Relaxed structures from a DFT study of Si on Hf's site near the interface of orthorhombic Hf0.5Zr0.5O2(100) on amorphous SiO2

They can include metastable forms and reference structures, such as a clean host or a free molecule. Learned potentials proposed many of the starting structures, and made any amorphous part.

A periodic cell (Hf24O174Si38Zr25, charge -2), relaxed in r2SCAN:
261
Lattice="11.3069 0 0 0.0483 11.343 0 0 0 25.8547" pbc="T T T"
O 9.701 7.983 0.002
O 11.213 10.242 0.022
O 6.747 1.056 0.131
O 2.887 6 0.139
O 4.945 7.647 0.225
O 7.273 8.833 0.236
O 9.328 1.862 0.251
O 4.902 4.125 0.345
O 0.369 6.783 0.29
O 2.466 10.917 0.369
Zr 9.127 4.111 0.922
Zr 2.421 1.831 0.964
Hf 1.108 4.985 0.975
Hf 3.574 9.31 1.102
Zr 11.315 8.59 1.201
Hf 5.91 2.776 1.317
Zr 4.649 5.822 1.295
Zr 6.85 10.688 1.274
Hf 10.479 0.593 1.426
Hf 8.239 7.388 1.388
O 8.812 10.734 1.71
O 4.258 1.591 1.759
O 10.938 3.672 1.796
O 6.605 6.189 1.811
O 1.884 8.434 1.871
O 7.692 3.3 2.341
O 0.958 1.067 2.442
O 2.036 3.392 2.442
O 5.335 10.066 2.4
O 8.91 5.597 2.547
O 3.178 5.57 2.634
O 9.92 7.913 2.551
O 6.486 1.011 2.709
O 4.174 7.897 2.665
O 11.045 10.224 2.676
O 5.276 4.049 2.94
O 0.698 6.124 2.902
O 7.496 8.658 2.944
O 3.032 10.704 3.006
O 9.811 1.618 3.071
Zr 4.626 0.5 3.632
Zr 0.274 2.842 3.619
Zr 7.069 5.111 3.623
Zr 2.446 7.32 3.648
Zr 9.285 9.667 3.737
Hf 7.968 1.792 3.976
Hf 3.435 4.08 4.023
Hf 10.312 6.295 4.013
Hf 5.669 8.576 3.982
Hf 1.276 10.862 3.983
O 5.827 6.513 4.444
O 3.531 1.988 4.451
O 10.353 4.239 4.463
O 1.252 8.776 4.478
O 8.104 11.081 4.483
O 7.308 3.52 4.904
O 0.53 1.267 5.014
O 5.077 10.331 5.03
O 2.757 5.803 5.114
O 9.583 8.076 5.056
O 1.699 3.536 5.225
O 8.462 5.827 5.184
O 6.199 1.273 5.295
O 3.962 8.078 5.271
O 10.747 10.358 5.255
O 9.175 1.995 5.71
O 4.702 4.258 5.697
O 0.193 6.502 5.698
O 6.976 8.787 5.657
O 2.491 11.071 5.699
Zr 2.329 1.783 6.315
Zr 9.094 4.087 6.265
Zr 4.604 6.351 6.319
Zr 0.082 8.611 6.296
Zr 6.879 10.883 6.3
Hf 10.376 0.613 6.584
Hf 5.845 2.854 6.618
Hf 8.115 7.396 6.636
Hf 1.368 5.118 6.674
Hf 3.671 9.695 6.657
O 10.943 3.943 7.145
O 6.423 6.275 7.148
O 1.938 8.535 7.11
O 8.729 10.749 7.104
O 4.174 1.666 7.176
O 7.487 3.655 7.416
O 0.825 1.124 7.601
O 3.163 5.643 7.693
O 9.904 7.948 7.656
O 5.438 10.256 7.664
O 8.819 5.668 7.824
O 11.069 10.209 7.831
O 1.978 3.389 7.923
O 4.275 7.988 7.878
O 6.725 1.174 7.959
O 9.694 1.637 8.348
O 0.753 6.252 8.329
O 7.53 8.58 8.313
O 3.065 10.801 8.378
O 5.22 3.836 8.479
Zr 2.502 7.428 8.898
Zr 9.237 9.747 8.894
Zr 4.841 0.687 9.032
Zr 0.146 2.895 8.963
Zr 6.969 5.021 8.993
Si 8.102 1.682 9.108
Hf 10.187 6.392 9.205
Hf 1.23 10.861 9.17
Hf 5.735 8.64 9.304
Hf 3.398 4.02 9.375
O 5.678 6.514 9.683
O 1.237 8.802 9.658
O 10.297 4.304 9.842
O 8.23 0.082 9.855
O 3.407 1.926 9.875
O 0.546 1.23 10.148
O 9.611 8.163 10.233
O 5.171 10.413 10.227
O 2.696 5.839 10.26
O 8.436 5.983 10.364
O 10.696 10.394 10.366
O 1.571 3.551 10.621
O 3.895 8.172 10.567
O 5.912 1.434 10.751
O 6.989 4.029 10.867
O 7.052 8.951 10.904
O 0.032 6.582 10.997
O 2.291 10.882 11.149
O 4.434 4.22 11.158
Zr 0.119 8.687 11.438
Zr 2.197 1.597 11.523
Zr 8.928 4.159 11.543
Zr 4.457 6.354 11.463
Hf 10.016 0.449 11.731
O 9.147 2.216 11.741
Zr 6.714 11.026 11.665
Hf 8.242 7.546 11.83
Hf 1.218 5.296 11.877
Hf 5.838 3.048 12.214
O 6.365 6.453 12.171
O 1.804 8.271 12.319
Hf 3.37 9.484 12.296
O 10.902 4.066 12.517
O 8.488 10.926 12.479
O 0.355 1.492 12.673
O 3.58 1.186 12.947
O 2.986 5.87 12.882
O 9.905 8.182 12.902
O 8.714 5.788 13.001
O 10.989 10.36 12.979
O 5.123 10.449 13.075
O 4.601 7.809 13.201
O 6.204 1.253 13.265
O 1.899 3.358 13.294
Si 0.281 2.924 13.397
O 7.358 3.793 13.471
O 7.298 8.355 13.514
Si 6.101 7.322 13.578
O 4.548 3.546 13.746
Si 4.83 0.564 13.798
O 0.758 5.963 13.788
Si 10.325 9.3 14.019
Si 7.759 5.184 14.199
O 2.692 9.935 14.161
Si 2.233 6.201 14.348
Si 3.128 3.597 14.442
O 6.473 6.135 14.659
O 11.041 2.764 14.868
O 0.288 8.781 14.87
O 9.189 9.627 15.136
O 2.79 4.961 15.242
O 2.527 7.52 15.217
Si 1.87 9.005 15.173
O 4.715 0.702 15.433
O 2.821 2.418 15.529
O 8.671 5.076 15.543
O 0.365 0.348 15.96
Si 11.073 1.826 16.169
Si 4.074 1.871 16.38
O 9.552 7.41 16.529
O 9.52 1.627 16.579
O 5.043 3.179 16.587
Si 9.222 8.996 16.636
O 1.794 9.625 16.702
Si 9.417 5.819 16.761
O 10.813 5.053 17.081
Si 0.548 10.559 17.133
O 0.552 2.665 17.31
O 7.5 3.094 17.354
O 7.79 9.186 17.438
O 10.442 9.768 17.401
Si 6.039 3.595 17.781
O 3.661 1.424 17.899
Si 8.716 2.188 17.852
Si 11.095 3.834 18.122
O 6.103 5.17 18.19
O 8.657 5.597 18.163
O 0.792 0.054 18.498
O 8.126 0.924 18.656
O 9.75 3.106 18.714
Si 7.084 8.934 18.899
Si 7.348 5.827 19.036
O 5.575 2.751 19.084
O 5.469 9.077 19.185
O 0.686 4.332 19.345
O 7.316 7.403 19.317
Si 4.255 1.858 19.358
O 1.306 6.909 19.681
O 7.794 9.971 19.921
Si 8.462 0.071 19.978
O 0.595 9.392 20.018
Si 0.329 10.969 19.968
O 4.708 0.533 20.141
O 10.078 11.233 20.151
O 3.305 2.667 20.414
Si 1.182 5.446 20.37
O 3.104 8.736 20.43
O 7.483 5.082 20.458
Si 1.563 8.25 20.559
Si 4.711 8.801 20.616
O 2.648 5.11 20.928
O 1.017 0.441 21.134
O 7.964 0.926 21.229
O 5.091 4.374 21.228
O 5.22 7.447 21.349
Si 3.578 3.916 21.449
Si 4.7 0.167 21.723
Si 6.593 4.628 21.723
O 0.194 5.543 21.652
O 5.095 9.943 21.705
O 1.049 7.973 22.074
O 7.23 3.268 22.291
O 3.275 0.411 22.377
Si 7.245 1.669 22.432
Si 1.705 0.655 22.568
O 5.751 1.07 22.551
Si 0.461 6.645 22.822
O 6.514 5.782 22.858
Si 5.476 7.03 22.902
O 3.377 3.683 23.042
O 1.408 2.138 23.145
O 4.095 6.683 23.64
O 10.408 6.786 23.671
O 6.173 8.234 23.747
O 1.239 10.916 23.666
O 8.115 1.366 23.763
O 1.635 6.235 23.829
Si 2.515 2.85 24.147
Si 2.837 6.959 24.666
O 3.318 1.722 24.954
O 2.674 8.487 25.151
Si 7.949 1.887 25.265
Si 10.209 6.443 25.265
Si 5.88 8.677 25.261
Si 1.16 11.083 25.261
O 1.882 3.58 25.497
O 10.712 4.803 25.505
O 7.463 3.396 25.575
O 5.215 10.106 25.635
O 0.603 1.209 25.766
O 8.656 5.894 25.786

A periodic cell (Hf24O174Si38Zr25), relaxed in r2SCAN:
261
Lattice="11.3069 0 0 0.0483 11.343 0 0 0 25.8547" pbc="T T T"
O 11.2 10.264 0.024
O 2.901 5.996 0.138
O 6.764 1.05 0.203
O 4.969 7.644 0.21
O 7.292 8.833 0.233
O 9.334 1.875 0.271
O 0.375 6.773 0.292
O 4.895 4.09 0.398
O 2.463 10.901 0.353
Zr 9.141 4.102 0.941
Zr 2.436 1.835 0.956
Hf 1.119 4.979 0.96
Hf 3.574 9.275 1.022
Zr 11.321 8.595 1.169
Zr 4.666 5.821 1.279
Zr 6.863 10.658 1.291
Hf 10.49 0.609 1.434
Hf 5.931 2.761 1.371
Hf 8.252 7.381 1.377
O 8.831 10.74 1.732
O 4.264 1.58 1.783
O 10.957 3.672 1.822
O 6.62 6.183 1.827
O 1.889 8.431 1.858
O 7.718 3.295 2.407
O 5.325 10.066 2.393
O 0.969 1.073 2.458
O 2.062 3.386 2.481
O 9.935 7.912 2.536
O 3.218 5.567 2.641
O 8.925 5.597 2.569
O 4.183 7.896 2.638
O 11.075 10.221 2.673
O 6.479 1.011 2.807
O 0.729 6.132 2.912
O 7.503 8.689 2.926
O 5.311 4.034 2.991
O 3.027 10.714 3.015
O 9.828 1.616 3.108
Zr 4.582 0.478 3.612
Zr 0.295 2.848 3.632
Zr 7.086 5.107 3.634
Zr 2.454 7.321 3.609
Zr 9.315 9.669 3.701
Hf 5.663 8.578 3.94
Hf 7.986 1.798 4.031
Hf 3.469 4.084 4.032
Hf 10.338 6.298 4.004
Hf 1.279 10.883 3.981
O 5.84 6.529 4.44
O 3.609 1.998 4.524
O 10.4 4.263 4.5
O 1.283 8.791 4.482
O 8.161 11.078 4.5
O 0.579 1.276 5.036
O 7.335 3.544 4.989
O 9.615 8.085 5.048
O 5.125 10.349 5.033
O 2.789 5.815 5.112
O 8.49 5.831 5.201
O 1.747 3.532 5.27
O 3.982 8.116 5.267
O 10.768 10.377 5.256
O 6.37 1.275 5.531
O 7.003 8.778 5.628
O 9.253 2.038 5.733
O 4.748 4.283 5.723
O 0.235 6.524 5.704
O 2.541 11.098 5.712
Zr 2.403 1.789 6.342
Zr 9.124 4.098 6.295
Zr 4.615 6.384 6.288
Zr 0.151 8.622 6.261
Zr 6.953 10.78 6.261
Hf 10.418 0.626 6.565
Hf 8.165 7.398 6.598
Hf 5.913 2.934 6.684
Hf 1.404 5.135 6.661
Hf 3.736 9.743 6.665
O 6.445 6.303 7.122
O 1.992 8.592 7.128
O 10.974 3.973 7.184
O 8.754 10.815 7.153
O 4.272 1.721 7.269
O 0.823 1.175 7.611
O 7.577 3.664 7.561
O 9.949 7.966 7.632
O 3.178 5.701 7.689
O 5.517 10.377 7.715
O 8.831 5.737 7.833
O 11.118 10.221 7.809
O 4.337 8.059 7.878
O 2.025 3.405 7.955
O 0.785 6.283 8.331
O 7.55 8.594 8.302
O 6.878 1.414 8.431
O 9.66 1.69 8.381
O 3.109 10.863 8.389
O 5.223 3.974 8.462
Zr 9.32 9.666 8.837
Zr 6.942 5.181 8.937
Zr 2.551 7.461 8.889
Zr 0.197 2.914 8.965
Zr 4.906 0.747 9.114
Hf 10.246 6.408 9.178
Hf 1.276 10.843 9.157
Si 8.306 1.434 9.297
Hf 5.757 8.716 9.329
Hf 3.43 4.059 9.387
O 5.685 6.621 9.695
O 1.236 8.787 9.658
O 10.296 4.354 9.815
O 8.357 11.241 9.915
O 3.473 1.971 9.989
O 0.57 1.218 10.123
O 9.617 8.145 10.228
O 2.7 5.848 10.262
O 5.16 10.457 10.302
O 8.434 5.997 10.374
O 10.727 10.37 10.358
O 1.551 3.549 10.62
O 7.074 3.902 10.634
O 3.889 8.216 10.571
O 8.926 2.135 10.74
O 5.973 1.411 10.885
O 11.327 6.571 11.014
O 7.051 8.99 10.966
O 4.524 4.286 11.139
O 2.258 10.868 11.151
Zr 8.897 4.274 11.428
Zr 2.165 1.577 11.542
Zr 4.43 6.401 11.48
Zr 0.136 8.67 11.453
Hf 10.008 0.427 11.619
Hf 8.231 7.564 11.837
Zr 6.66 10.997 11.822
Hf 1.188 5.258 11.861
Hf 5.855 3.051 12.192
O 6.367 6.417 12.159
O 1.817 8.264 12.323
Hf 3.353 9.514 12.329
O 10.767 3.968 12.477
O 0.2 1.51 12.605
O 8.46 11.255 12.566
O 2.937 5.851 12.857
O 9.872 8.204 12.888
O 10.926 10.362 12.922
O 3.459 1.062 13.007
O 8.741 5.805 12.959
O 4.605 7.765 13.218
O 5.118 10.431 13.175
O 1.829 3.3 13.28
O 7.47 3.769 13.307
O 6.087 1.298 13.351
Si 0.207 2.903 13.413
O 7.28 8.327 13.532
Si 6.106 7.263 13.586
O 4.479 3.481 13.665
O 0.713 5.866 13.77
Si 4.745 0.554 13.884
Si 10.299 9.319 14.013
Si 7.822 5.147 14.153
O 2.68 9.902 14.183
Si 2.186 6.154 14.336
Si 3.088 3.545 14.428
O 6.505 6.04 14.619
O 0.271 8.78 14.818
O 10.982 2.714 14.876
O 9.166 9.643 15.121
O 2.773 4.919 15.208
O 2.466 7.473 15.199
Si 1.841 8.972 15.186
O 4.634 0.662 15.508
O 2.775 2.386 15.521
O 8.729 5.007 15.479
O 0.327 0.317 15.965
Si 11.026 1.789 16.198
Si 4.003 1.86 16.43
O 9.509 7.389 16.441
O 9.478 1.592 16.614
O 4.987 3.162 16.581
Si 9.187 8.975 16.617
Si 9.41 5.801 16.723
O 1.755 9.582 16.705
O 10.81 5.06 17.076
Si 0.516 10.527 17.144
O 0.517 2.653 17.307
O 7.454 3.079 17.337
O 7.759 9.161 17.411
O 10.416 9.72 17.389
Si 5.993 3.584 17.775
O 3.578 1.441 17.941
Si 8.673 2.193 17.874
Si 11.076 3.836 18.121
O 8.601 5.588 18.088
O 6.058 5.162 18.166
O 0.774 0.025 18.496
O 8.078 0.957 18.712
O 9.715 3.134 18.702
Si 7.067 8.921 18.887
Si 7.315 5.814 19
O 5.529 2.747 19.078
O 5.457 9.076 19.181
O 0.686 4.329 19.331
O 7.296 7.386 19.294
Si 4.216 1.858 19.389
O 1.297 6.91 19.68
O 7.801 9.949 19.895
Si 8.444 0.057 19.997
Si 0.314 10.964 19.977
O 0.578 9.389 20.052
O 10.066 11.244 20.135
O 4.687 0.53 20.153
O 7.472 5.053 20.412
Si 1.181 5.442 20.36
O 3.097 8.739 20.433
O 3.28 2.661 20.457
Si 1.56 8.245 20.567
Si 4.704 8.801 20.614
O 2.647 5.116 20.928
O 1.006 0.456 21.128
O 5.088 4.365 21.23
O 7.954 0.849 21.29
O 5.217 7.442 21.339
Si 3.574 3.926 21.462
O 0.191 5.525 21.644
Si 4.689 0.158 21.734
Si 6.601 4.609 21.696
O 5.097 9.937 21.708
O 1.066 7.95 22.088
O 7.24 3.248 22.263
O 3.261 0.385 22.394
Si 7.228 1.653 22.447
Si 1.695 0.656 22.561
O 5.725 1.075 22.568
O 6.538 5.769 22.829
Si 0.466 6.619 22.814
Si 5.496 7.013 22.88
O 3.38 3.703 23.061
O 1.415 2.138 23.154
O 4.119 6.661 23.636
O 10.417 6.756 23.672
O 6.199 8.214 23.733
O 1.211 10.925 23.663
O 8.079 1.374 23.799
O 1.638 6.198 23.83
Si 2.522 2.851 24.145
Si 2.85 6.926 24.639
O 3.325 1.726 24.965
O 2.685 8.459 25.13
Si 5.908 8.672 25.237
Si 7.942 1.888 25.298
Si 10.217 6.427 25.26
Si 1.15 11.096 25.252
O 1.891 3.576 25.508
O 10.718 4.787 25.523
O 7.451 3.392 25.639
O 5.237 10.098 25.622
O 0.613 1.221 25.784
O 8.666 5.88 25.802
O 9.709 7.972 25.844

A periodic cell (Hf24O174Si38Zr25), relaxed in r2SCAN:
261
Lattice="11.3069 0 0 0.0483 11.343 0 0 0 25.8547" pbc="T T T"
O 11.169 10.255 0.015
O 6.707 1.045 0.148
O 2.849 5.995 0.161
O 4.916 7.637 0.222
O 7.239 8.821 0.243
O 9.284 1.857 0.279
O 0.318 6.755 0.307
O 4.852 4.097 0.383
O 2.424 10.906 0.381
Zr 9.089 4.095 0.928
Hf 1.065 4.95 0.939
Zr 2.399 1.824 0.954
Hf 3.532 9.28 1.064
Zr 11.275 8.586 1.168
Hf 5.886 2.759 1.341
Zr 4.619 5.816 1.288
Zr 6.811 10.673 1.266
Hf 10.447 0.588 1.426
Hf 8.208 7.371 1.377
O 8.78 10.716 1.722
O 4.227 1.578 1.786
O 10.896 3.656 1.812
O 6.574 6.167 1.826
O 1.836 8.424 1.879
O 7.667 3.293 2.391
O 5.301 10.068 2.405
O 0.919 1.062 2.453
O 2.001 3.388 2.452
O 9.893 7.894 2.535
O 8.874 5.582 2.567
O 4.135 7.891 2.648
O 6.467 1.004 2.731
O 3.187 5.555 2.664
O 11.018 10.206 2.667
O 0.678 6.093 2.926
O 7.462 8.646 2.944
O 5.257 4.002 2.99
O 3.001 10.702 3.038
O 9.774 1.596 3.111
Zr 4.588 0.507 3.628
Zr 0.235 2.835 3.618
Zr 7.032 5.096 3.634
Zr 2.402 7.29 3.616
Zr 9.246 9.648 3.694
Hf 5.622 8.564 3.948
Hf 7.929 1.794 3.997
Hf 3.398 4.055 4.03
Hf 10.279 6.261 4.009
Hf 1.244 10.856 3.96
O 5.794 6.513 4.444
O 3.457 1.959 4.487
O 10.314 4.209 4.51
O 1.227 8.762 4.484
O 8.085 11.077 4.495
O 0.484 1.248 5.027
O 7.278 3.519 4.988
O 9.557 8.057 5.04
O 5.031 10.316 5.026
O 2.712 5.783 5.132
O 8.433 5.802 5.21
O 10.702 10.344 5.226
O 6.155 1.267 5.316
O 1.652 3.514 5.269
O 3.922 8.066 5.258
O 6.944 8.788 5.644
O 4.679 4.262 5.696
O 0.158 6.475 5.721
O 2.407 11.056 5.741
O 9.126 1.982 5.801
Zr 6.845 10.846 6.244
Zr 2.248 1.763 6.329
Zr 9.047 4.073 6.325
Zr 4.56 6.339 6.3
Zr 0.077 8.58 6.251
Hf 10.315 0.543 6.515
Hf 5.84 2.9 6.625
Hf 8.083 7.386 6.599
Hf 3.628 9.662 6.609
Hf 1.334 5.099 6.689
O 6.394 6.256 7.111
O 1.918 8.516 7.113
O 8.694 10.751 7.1
O 4.136 1.711 7.169
O 10.889 3.92 7.225
O 0.608 1.188 7.648
O 7.49 3.595 7.566
O 9.89 7.922 7.635
O 5.378 10.252 7.648
O 3.126 5.636 7.707
O 11.066 10.186 7.777
O 6.655 1.131 7.92
O 8.78 5.686 7.859
O 4.248 7.993 7.873
O 1.954 3.349 7.981
O 7.5 8.523 8.308
O 3.002 10.897 8.35
O 5.194 3.905 8.438
O 0.736 6.243 8.356
O 9.253 1.736 8.777
Zr 9.274 9.642 8.823
Zr 4.731 0.659 8.922
Zr 2.478 7.438 8.899
Zr 0.105 2.92 9.036
Zr 6.955 5.138 8.966
Si 7.758 1.225 9.191
Hf 10.186 6.412 9.225
Hf 1.166 10.867 9.164
Hf 5.699 8.695 9.293
Hf 3.408 4.061 9.369
O 1.187 8.82 9.634
O 5.677 6.595 9.677
O 8.014 11.017 9.725
O 10.302 4.372 9.89
O 3.589 1.961 10.025
O 0.542 1.246 10.187
O 2.713 5.854 10.274
O 9.609 8.177 10.251
O 10.637 10.448 10.338
O 5.124 10.519 10.252
O 6.546 1.491 10.373
O 8.442 6.022 10.415
O 3.877 8.238 10.537
O 1.587 3.554 10.628
O 7.203 3.913 10.645
O 0.038 6.607 11.026
O 6.934 8.88 10.964
O 4.583 4.314 11.088
O 2.224 10.878 11.124
Zr 4.466 6.44 11.449
Zr 2.209 1.59 11.541
Zr 0.132 8.723 11.452
O 9.213 2.255 11.59
Zr 9.021 4.245 11.581
Zr 6.769 10.915 11.639
Hf 10.144 0.523 11.749
Hf 1.246 5.326 11.894
Hf 8.249 7.559 11.86
Hf 5.967 3.179 12.127
O 6.373 6.386 12.205
O 1.831 8.291 12.29
Hf 3.369 9.551 12.323
O 8.532 11.017 12.398
O 10.942 4.072 12.558
O 0.399 1.523 12.729
O 6.07 1.295 12.922
O 3.03 5.877 12.865
O 9.916 8.221 12.897
O 3.473 1.008 12.98
O 11.013 10.377 12.992
O 8.764 5.841 13.05
O 5.202 10.422 13.105
O 4.623 7.826 13.173
O 1.959 3.368 13.289
O 7.407 3.856 13.402
Si 0.348 2.957 13.46
O 7.302 8.343 13.529
O 4.59 3.474 13.625
Si 6.104 7.306 13.589
Si 4.839 0.563 13.735
O 0.826 5.94 13.814
Si 10.36 9.305 14.043
Si 7.795 5.228 14.232
O 2.713 9.915 14.18
Si 3.215 3.583 14.414
Si 2.31 6.188 14.358
O 6.484 6.134 14.685
O 11.096 2.777 14.914
O 0.328 8.75 14.851
O 9.218 9.626 15.146
O 2.925 4.953 15.214
O 2.583 7.507 15.224
Si 1.899 8.98 15.2
O 4.875 0.78 15.354
O 2.91 2.401 15.488
O 8.687 5.059 15.565
O 0.396 0.333 15.973
Si 11.109 1.81 16.206
Si 4.172 1.887 16.353
O 9.569 7.396 16.511
O 9.55 1.618 16.589
O 5.1 3.22 16.559
Si 9.238 8.982 16.652
O 1.814 9.599 16.715
Si 9.446 5.81 16.789
O 10.838 5.029 17.082
Si 0.574 10.542 17.153
O 0.593 2.646 17.34
O 7.54 3.111 17.339
O 7.809 9.17 17.448
O 10.469 9.746 17.402
Si 6.084 3.619 17.78
O 3.749 1.407 17.851
Si 8.736 2.187 17.858
Si 11.121 3.819 18.14
O 6.147 5.189 18.197
O 8.697 5.607 18.194
O 0.827 0.026 18.514
O 8.114 0.937 18.655
O 9.773 3.096 18.723
Si 7.091 8.933 18.914
O 5.607 2.758 19.065
Si 7.382 5.838 19.065
O 5.471 9.054 19.181
Si 4.293 1.856 19.333
O 7.349 7.411 19.35
O 0.713 4.321 19.354
O 1.307 6.9 19.693
O 7.779 9.99 19.924
Si 8.457 0.083 19.977
Si 0.324 10.954 19.977
O 4.728 0.533 20.128
O 0.567 9.375 20.053
O 10.076 11.242 20.115
O 3.322 2.668 20.372
Si 1.191 5.438 20.382
O 3.09 8.743 20.424
O 7.502 5.082 20.482
Si 1.557 8.241 20.572
Si 4.699 8.792 20.608
O 2.652 5.102 20.952
O 1.003 0.434 21.142
O 7.986 0.939 21.238
O 5.102 4.36 21.214
O 5.188 7.433 21.349
Si 3.591 3.899 21.431
Si 4.701 0.16 21.709
Si 6.594 4.622 21.733
O 0.186 5.524 21.653
O 5.087 9.935 21.695
O 1.063 7.946 22.095
O 7.228 3.267 22.317
O 3.275 0.413 22.366
Si 7.243 1.667 22.434
O 5.752 1.059 22.545
Si 1.704 0.644 22.563
Si 0.444 6.622 22.822
O 6.487 5.772 22.871
Si 5.446 7.016 22.897
O 3.396 3.646 23.029
O 1.404 2.123 23.152
O 4.066 6.673 23.651
O 10.386 6.76 23.668
O 6.143 8.224 23.743
O 1.238 10.91 23.671
O 8.092 1.358 23.782
O 1.597 6.198 23.856
Si 2.518 2.836 24.132
Si 2.804 6.934 24.666
O 3.307 1.714 24.971
O 2.629 8.463 25.163
Si 7.909 1.876 25.276
Si 10.172 6.422 25.255
Si 5.852 8.666 25.25
Si 1.127 11.087 25.256
O 1.868 3.57 25.484
O 10.669 4.773 25.505
O 7.418 3.382 25.614
O 5.181 10.091 25.636
O 0.574 1.212 25.777
O 8.623 5.875 25.796
O 9.662 7.968 25.839
